Simulation summary

DFT (PBE) predicts that marcasite-type OsP2 (space group Pnnm) has a lowest optical phonon at the zone centre (negative if imaginary) of 152.0 cm⁻¹.

rev-vdW-DF2 gives an atomically thin sheet of BO₂N (+1% uniaxial strain in its plane, at right angles to a shortest lattice vector) (remark: doubtful) an ionization potential of 7.81 eV.

DFT (PBEsol) gives monoclinic Zn₂GeSiN₄ (space group P2₁) a volume of 10.8 Å³/atom.

LAK predicts that cubic Mg₂VO₄ (space group Fd3̄m) (spins ferromagnetic) has a spin polarisation near the Fermi level of 100 % and a largest spin moment on one atom of 1.039 μB.